Calculated properties

| compound | symmetry | system | method | remark | substitution energy [eV] |
|---|---|---|---|---|---|
| Hf3Zr9O4 | R32 | S substituting for O (next to 3 Hf and 3 Zr), 1 in 8 | SevenNet-0 (machine-learned potential) | - | 2.48 |
| L12 MnNi₃ | Pm-3m, #221 | vanadium dopant on a Mn site, site fraction 1/8 | optPBE-vdW | doubtful: it includes the strain energy of another functional's geometry | -0.64 |
| Ta₂GaC MAX phase | - | Sn_Ga, site fraction 1/8 | GGA-PBEsol | - | 0.63 |
| delta-AuSn | P6₃/mmc, #194 | Cr_Au, site fraction 1/16 | MACE-MPA-0 (machine-learned potential) | - | 1.04 |
| monoclinic As2Se3 | P21/c | Te substituting for Se (site 1 of 3), 1 in 24 | HSE06+D3(BJ) | - | 0.45 |
| wolframite-type InVO4 | P2/c | Ag substituting for In, 1 in 4 | r²SCAN | - | 5.52 |
| Ba₃SrNb₂O₉ | P-3m1, #164 | Pt_Nb, site fraction 1/4 | PET-OMat-S (machine-learned potential) | - | 7.89 |
| Na₂MnP₂O₇ | P-1, #2 | Mg_Na (5-fold site), site fraction 1/8 | GGA-PBEsol | - | 1.01 |
| Mg3Nb6O11 | P-3m1 | Ga substituting for Mg (4-fold site), 1 in 6 | GGA-PBEsol | - | 2.84 |
| Sr₂MnNi₃Ge₄ | C222, #21 | Zn_Ni (5-fold site), site fraction 1/9 | WC | doubtful: it includes the strain energy of another functional's geometry | 0.41 |
| BaFe₂B₂O₇ | R32, #155 | N_O (2-fold site), site fraction 1/28 | r²SCAN | not the ground state; doubtful | 4.64 |
| SrGa2Se2Te2 | Cccm | I substituting for Se, 1 in 8 | GGA-PBEsol | - | 0.67 |
| Ga₅Al₂Sb₇ | I-4m2, #119 | Te_Sb (site 4 of 4), site fraction 1/14 | LDA | doubtful: it includes the strain energy of another functional's geometry | 0.38 |
| Ga₅AlSb₆ | Pm, #6 | As_Sb (site 5 of 6), site fraction 1/12 | r²SCAN | - | -0.21 |
| Nb₂W₂Ge₃Si₅ | Pmm2, #25 | Sb_Ge (site 2 of 3), site fraction 1/6 | rSCAN | doubtful: it includes the strain energy of another functional's geometry | 0.93 |
| ordered In₀.₄Ga₀.₆Sb | F222, #22 | Ge_Sb (next to 4 In and 2 Sb), site fraction 1/15 | GGA-PBEsol | - | 0.23 |
| Ti₂As | P31m, #157 | Nb_Ti (12-fold site), site fraction 1/18 | OFR2 | doubtful: it includes the strain energy of another functional's geometry | 0.79 |
| Hf₂TiSe₄Te₂ | C2/m, #12 | Sb_Hf, site fraction 1/6 | BEEF-vdW | doubtful: it includes the strain energy of another functional's geometry | 3.19 |
| In₄Ga₂Te₃Se₃ | P3m1, #156 | Bi_Te (site 3 of 3), site fraction 1/9 | r²SCAN+D3(BJ) | - | 1.53 |
| Ag₃PS₄ | Pmn2₁, #31 | Ir_P, site fraction 1/4 | GGA-PBEsol | - | 1.82 |
| Cu₂ZnSiSTe₃ | Cm, #8 | As_Te (site 1 of 2), site fraction 1/12 | PET-OMat-S (machine-learned potential) | - | 0.40 |
| CuInSTe | Cc, #9 | Br_Te, site fraction 1/8 | GGA-PBEsol | - | 0.26 |
| CsCl-type NiMn | - | Ta_Ni, site fraction 1/16 | GGA-PBEsol | - | 0.11 |
| Cr₂TiTa₂C₅ | R3m, #160 | Mn_Ti, site fraction 1/4 | MS-PBEl | not the ground state; doubtful: it includes the strain energy of another functional's geometry | 2.83 |
| L12-ordered CoPt₃ | - | Na_Pt, site fraction 1/24 | r²SCAN | - | 0.98 |
| Y₅Ir₃ | Cc, #9 | Ca_Y (5-fold site), site fraction 1/20 | HSE06 | - | 0.68 |
| AsP | R-3m, #166 | S_P, site fraction 1/26 | rMS-RPBEl | doubtful: it includes the strain energy of another functional's geometry | 1.22 |
| ordered Ta₀.₆₂₅Nb₀.₃₇₅C | P4/mmm, #123 | Hf_Ta (site 2 of 2), site fraction 1/10 | r²SCAN | - | -0.92 |
| In₃Ga₂AsSb₄ | C2, #5 | Cd_Ga (site 2 of 2), site fraction 1/6 | HSE06 | - | 0.78 |
| Ruddlesden-Popper Ba2ZrO4 | I4/mmm | C substituting for O (next to 2 Zr), 1 in 20 | LDA | doubtful: it includes the strain energy of another functional's geometry | 9.98 |
| Zr₈Al₄CN₃ | P-3m1, #164 | P_N (site 2 of 2), site fraction 1/9 | LDA | doubtful: it includes the strain energy of another functional's geometry | 2.73 |
| Hg₅O₄Cl₂ | Ibam, #72 | S_O, site fraction 1/16 | TM | doubtful: it includes the strain energy of another functional's geometry | 0.64 |